optB88-vdW//r²SCAN+rVV10 run on pristine W(110), bis(ethylcyclopentadienyl)ruthenium adsorbed on a full inhibitor layer of butylphosphonic acid (bound by BuPO3H2 → PC4H10O3* + ½ H2; 5.4 per nm²), less one molecule per cell,, supercell area of 1.48 nm² (remark: not checked against measurements; the reference layer relaxed to a lower form) finished: adsorption energy of the intact molecule, negative when bound = -0.76 eV
r²SCAN+rVV10 run on bare TiN(100), MoO2Cl2 adsorbed on a full inhibitor layer of HCOOH (bound by HCOOH → CHO2* + ½ H2; 5.6 per nm²), less one molecule per cell,, 1.78 nm² cell (remark: not checked against measurements) finished: adsorption energy of the intact molecule, negative when bound = -2.42 eV
HSE06-D3(BJ)//r²SCAN+rVV10 run on amorphous Al2O3 with 7.2 OH per nm², dicarbonyl(cyclopentadienyl)(ethyl)ruthenium adsorbed, 1.11 nm² cell (remark: not checked against measurements; includes a surface proton's move; one patch of a glass that a learned potential made; the slab has a lower form) finished: adsorption energy of the intact molecule, negative when bound = -1.04 eV
rev-vdW-DF2//r²SCAN+rVV10 run on amorphous SiO2 with 4.1 OH per 100 Å² of surface, (cyclopentadienyl)tris(dimethylamido)hafnium adsorbed on a full inhibitor layer of 2,2,6,6-tetramethyl-3,5-heptanedione (enol) (bound by Hthd + OH* → C11H19O2* + H2O; 1.4 per nm²), supercell area of 1.45 nm² (remark: not checked against measurements; one patch of a glass that a learned potential made; the reference layer relaxed to a lower form; the slab has a lower form) finished: adsorption energy of the intact molecule, negative when bound = -0.79 eV
rev-vdW-DF2//r²SCAN+rVV10 run on chlorinated m-HfO2(-111) (2.3 terminal Cl/nm², 6.9 bridging Cl/nm²), HfCl4 adsorbed, supercell area of 1.31 nm² (remark: not checked against measurements; includes the strain of a crowded layer) finished: adsorption energy of the intact molecule, negative when bound = -0.44 eV
optB88-vdW//r²SCAN+rVV10 run on bare Ru(0001), benzenethiol adsorbed, 1.01 nm² cell (remark: not checked against measurements) finished: adsorption energy of the intact molecule, negative when bound = -2.77 eV
ωB97M-V//r²SCAN+rVV10 run on AlN(0001) with three NH2 and one NH3 per four surface Al atoms, tetraisopropoxohafnium adsorbed, supercell area of 1.00 nm² (remark: not checked against measurements; crowded by its periodic images; the polar slab has an unscreened field) finished: adsorption energy of the intact molecule, negative when bound = -1.57 eV
rev-vdW-DF2//r²SCAN+rVV10 run on amorphous Si3N4 with 4.3 NH2 and 4.3 NH per nm², tetrakis(dimethylamido)hafnium adsorbed on a full inhibitor layer of hexafluoroacetylacetone (enol) (bound by Hhfac + NH2* → C5HO2F6* + NH3; 1.7 per nm²), 1.16 nm² cell (remark: not checked against measurements; one patch of a glass that a learned potential made; the slab has a lower form) finished: adsorption energy of the intact molecule, negative when bound = -0.57 eV
r²SCAN+rVV10 run on amorphous Ta2O5 with 4.7 OH per 100 Å² of surface, HfCl4 adsorbed on a full inhibitor layer of aniline (bound by aniline + OH* → C6H6N* + H2O; 3.9 per nm²), supercell area of 1.27 nm² (remark: not checked against measurements; one patch of a glass that a learned potential made; the slab has a lower form) finished: adsorption energy of the intact molecule, negative when bound = -0.62 eV
rev-vdW-DF2//r²SCAN+rVV10 run on pristine Mo(110), butanal adsorbed, supercell area of 1.12 nm² (remark: this method missed its lab check on desorption) finished: adsorption energy of the intact molecule, negative when bound = -2.31 eV
optB88-vdW//r²SCAN+rVV10 run on amorphous TiO2 with 4.1 OH per 100 Å² of surface, HfCl4 adsorbed on a full inhibitor layer of 3-hexyne (bound by hexyne + H* → C6H11*; 2.7 per nm²), less one molecule per cell,, supercell area of 1.46 nm² (remark: not checked against measurements; one patch of a glass that a learned potential made) finished: adsorption energy of the intact molecule, negative when bound = -2.16 eV
HSE06-D3(BJ)//r²SCAN+rVV10 run on Cu2O(100) with 5.6 bridging OH per nm² (a model of copper's native oxide), MoOCl4 adsorbed, 1.43 nm² cell (remark: not checked against measurements; an electron probably moves on adsorption; its electronic state is in doubt) finished: adsorption energy of the intact molecule, negative when bound = -2.78 eV
rev-vdW-DF2//r²SCAN+rVV10 run on pristine Cu(111), dichlorobis(cyclopentadienyl)hafnium adsorbed on a full inhibitor layer of aniline (bound by aniline → C6H6N* + ½ H2; 5.4 per nm²), less one molecule per cell,, supercell area of 1.48 nm² (remark: not checked against measurements) finished: adsorption energy of the intact molecule, negative when bound = -0.59 eV